an extra Pt atom in amorphous W2C, relaxed from the largest voids, mean over sites / r2SCAN (remark: a learned potential made the glass) / QB(Pt), relaxed site -0.98 e / volume of the Bader basin of Pt at its resting site 17.5 Å^3 / on-site magnetic moment of platinum in its relaxed configuration 0 μB / nearest-neighbour distance from Pt at its equilibrium position 2.27 Å